PbHgS2 (P4/mmm) by DFT (r2SCAN) → density of states within about 0.2 eV of the Fermi level 0.205 states/eV per atom, mean Fermi velocity 7.226 10⁵ m/s
Eu2Au4AgSn3 (P-4m2) by PBEsol+SOC → density of states within about 0.2 eV of the Fermi level 1.106 states/eV per atom, largest spin moment on one atom 6.514 μB, largest orbital moment on one atom, in size 0.364 μB